α-quartz silicon(IV) oxide (P3<sub>2</sub>21), Al<sub>Si</sub>-F<sub>O</sub> complex, charge +1, spin 1/2, about C1 symmetry, nucleus: O with 1 Si at 1.65 Å and 1 Al at 1.72 Å, with the most spin by HSE (remark: HSE06, which gave the structure, may spread the hole too far) => smallest-magnitude principal value of the ¹⁷O hyperfine tensor 44.9 MHz, ¹⁷O principal hyperfine coupling constant (middle by magnitude) 45.7 MHz, ¹⁷O principal hyperfine coupling constant (largest in magnitude) -185 MHz, core spin-polarisation contribution to A<sub>iso</sub>(¹⁷O) 64.5 MHz
reduced-density amorphous InGaZnO<sub>4</sub> (ρ = 5.53 g cm⁻³), Ga atom (bonded to 4 O; 3.77 Å from the defect) at an O vacancy (charge +2; the missing O was bonded to 1 In, 1 Ga and 2 Zn; nearest metals Ga at 2.4 Å, In at 2.5 Å, Zn at 2.5 Å, Zn at 2.8 Å and Ga at 3.2 Å) by LAK on r2SCAN geometries (remark: such values missed their lab check; a learned potential made the glass) => ⁷¹Ga QCC (C_Q) 22.1 MHz